Computed values

With B3LYP-D4/C-PCM with no outer waters, we obtain for Ni(H₂NSO₃)(H₂O)₅⁺ (aq) (octahedral, triplet, ligand bound by 1 amide N; ligand, in any protonation state: sulfamate) (remark: a structure keeps a stray imaginary mode) a highest vibrational wavenumber in the harmonic approximation of 3821 cm-1.
With G₀W₀@r2SCAN + r2SCAN+rVV10 relaxation energies, we obtain for Ag on W's site in 2H-WSe2 (space group P63/mmc) (remark: less sure for a partly filled d or f shell; a lower state may be missing; not converged with the cell's size; not checked against measurements) a (0/−1) thermodynamic transition level above the valence band edge of 0.73 eV and a (−1/−2) thermodynamic transition level above the valence band edge of 1.13 eV.
With a collision-limit estimate on CCSD(T)//PBE0-D3(BJ), we obtain for the gas-phase reaction Nb(tBu)F4 → NbF4 + tBu (remark: not checked against measurements) an upper bound on log10(k∞/s⁻¹) at 200 °C of -3.8, an upper bound on log10(k∞/s⁻¹) at 300 °C of 0.2 and an upper bound on log10(k∞/s⁻¹) at 400 °C of 3.0.
With transition-state theory on HSE06-D3(BJ)//r2SCAN+rVV10, we obtain for tricarbonyl(trimethylenemethane)ruthenium adsorbed on a full inhibitor layer of bis(dimethylamino)dimethylsilane (bound by SiMe2(NMe2)2 + H* → SiC4H12N* + C2H7N; 1.7 per nm²) on a-HfO₂ (6.7 OH/nm²) (1.19 nm² surface unit cell) (remark: not checked against measurements; one patch of a glass that a learned potential made; with estimated vibrations) a lg(k_des/s⁻¹), molecular desorption, T = 150 °C of 11.6 and a lg(k_des/s⁻¹), molecular desorption, T = 250 °C of 12.7.
Calculations on MeOH adsorbed on bare β-Ga2O3(010) (undissociated, 0.73 molecules/nm²) with r2SCAN+rVV10 (remark: the surface is metastable, as it has a lower form) yield an adsorption-induced deformation energy of the surface of 0.32 eV, a molecular deformation energy on adsorption of 0.19 eV, an adsorbate-slab interaction energy, excluding deformation energies of -2.42 eV, a change in nonlocal dispersion energy on adsorption of -0.19 eV, a change in zero-point energy upon adsorption of 0.05 eV and a largest harmonic wavenumber of the adsorbed species of 3140 cm-1.
Calculations on wurtzite Al₀.₈₃Sc₀.₁₇N with 8.33% Ga on the cation sublattice (zero stress, single Al₃₆Sc₈Ga₄N₄₈ SQS, homogeneous polarization switching via the nonpolar h-BN-like phase) with LDA (remark: the same calculation in r2SCAN+rVV10 missed its lab check; real films switch at far lower fields) yield an Ec,int from the path's maximum slope, forward direction of 19.4 MV/cm and an ideal coercive field from the steepest point of the switching energy profile, backward of 19.2 MV/cm.
Calculations on substitutional Ni (NiC) in diamond (carbon) (total magnetic moment 2 μB for q = 0 and 3 μB for q = -1) with HSE06 (remark: the spin is unsure; such energies were too low in their lab check) yield a vertical luminescence energy for conduction-band electron capture, initial defect charge 0 of 2.53 eV, a vertical photoionization energy for electron emission from charge state -1 of 2.93 eV, an Eem^vert (h⁺ capture, initial q = -1) of 2.36 eV and a vertical optical ionization energy, hole to the valence band, initial charge state 0 of 2.77 eV.
Calculations on Zn,O-codoped wurtzite GaN with 2.08% of the cation sites occupied by Zn and 2.08% of the anion sites by O (zero stress, single Ga₄₇ZnN₄₇O SQS, homogeneous polarization switching via the nonpolar h-BN-like phase) with PBEsol yield a switched charge density along c divided by two (Ps) of 132.6 μC/cm².
Calculations on the reaction SiCl3N(CH3)2* → N(CH3)2* + SiCl3* on Si-terminated TaSi2(10-12) with r2SCAN+rVV10//rev-vdW-DF2 (remark: not checked against measurements) yield a ΔEr (each adsorbed species calculated separately) of -0.88 eV.
Calculations on a vacancy on the O sublattice of indium gallium zinc oxide (space group R3m) (ordered structure, O site coordinated by 3 Ga and 1 Zn, neutral charge state, directionally averaged) with PBEsol (partly with r2SCAN force constants) + T-matrix and Boltzmann transport (remark: the same calculation in r2SCAN missed its lab check; the real, disordered material conducts heat much less well; a lower structure may have been missed; this charge state may not be the stable one) yield a defect concentration for a 10% reduction in lattice thermal conductivity at 300 K of 5.7e+19 cm⁻³.
Calculations on the formation of [In(HO₂)(H₂O)₅]²⁺ from [In(H₂O)₆]³⁺ and HO₂⁻ in aqueous solution with release of H₂O (ligand, in any protonation state: peroxide) with ωB97M-V/SMD//B3LYP-D4 with 12 explicit outer waters plus a DLPNO-CCSD(T) correction found without them (remark: the same calculation in ωB97M-V/SMD missed its lab check; the method's mean absolute error on like measurements is 2.3 log units) yield a log10 of the complex formation constant at 25 °C of 8.7.
Calculations on substitutional C at the Si site 3.0 Å below the Co/Si-terminated CoSi(100) surface (C moves off-site on relaxation) with rev-vdW-DF2 yield a C height above the topmost atoms of the clean surface of -2.30 Å, a Δr(C) relative to the lattice site of 0.91 Å, a nearest C–Co separation of 1.81 Å, a nearest C–Si separation of 2.21 Å, an AIM atomic charge q_C of -0.79 e and a max. host atom displacement of 0.29 Å.
With PBEsol ΔSCF on r2SCAN+rVV10 geometries, we obtain for an O atom (bonded to 2 O) of gaseous ozone (O3) (isolated molecule) an O 1s ionization potential (IP, relative to vacuum, aligned to one experimental line) of 547.25 eV and an O 1s binding energy shift relative to O bonded to 2 H in gas-phase H₂O of 7.35 eV.
With ωB97M-V//ωB97X-D3(BJ), we obtain for gaseous W(PF3) (name: (trifluorophosphine)tungsten) (remark: a ground state's spin is unsure) an E(cation, optimized) − E(cation, neutral geometry) of -0.52 eV and a negative-ion energy change on relaxing from the neutral's geometry of -0.13 eV.
With B2GP-PLYP-D3(BJ)//ωB97X-D3(BJ), we obtain for the gas-phase dissociative electron attachment e⁻ + GeMe3(tBu) → GeMe2(tBu) + CH3⁻ (remark: not checked against measurements) a reaction threshold energy from thermochemistry at 0 K of 3.44 eV.
With rev-vdW-DF2//r2SCAN+rVV10, we obtain for the etch step (*Si)2SiF2 + HF(g) + HF(g) → (*Si)SiF3 + *SiH + HF(g) (HF breaking the Si-Si back bond, with a second HF as the proton's relay; once the site has reacted with 1 HF) on Si(111), with one H on each top Si atom (1.15 nm² cell) (remark: not checked against measurements) an E_coads of both molecules before reaction (negative if bound) of -0.67 eV, an energy of the separated products relative to the separated reactants of -1.07 eV, a ΔE from separated reactants to adsorbed products, prior to desorption of -1.28 eV and a desorption energy (E_des) of the gas-phase product of 0.21 eV.